Simulation summary

Calculations on one impact of a neutral 5 eV F atom on Si(100)-(2×1), with one F on each dimer atom (incident along the normal, aimed at a point 0.1 Å from the highest Si atom, on a line that passes 0.59 Å from F 1.5 Å above the top and 0.10 Å from Si at the top, slab at 0 K) with r²SCAN (remark: not checked against measurements; one trajectory, not a mean) yield a permanent energy change from the F impact (relaxed slab with the F and any ejected species at rest, vs. untouched slab and free projectile) of -3.86 eV. With r²SCAN+rVV10 on r²SCAN geometries, we obtain for one impact of a neutral 25 eV Ar atom on fluorinated monoclinic HfO2(-111), with 18.3 F per nm² (incident at 30° from the normal, on a line that passes 1.72 Å from F 1.0 Å above the top and 1.09 Å from Hf 0.5 Å below the top, slab at 0 K) (remark: not checked against measurements; one trajectory, not a mean) a residual energy change ΔE (relaxed slab and departed species at rest minus unperturbed slab and free projectile) of 0.97 eV.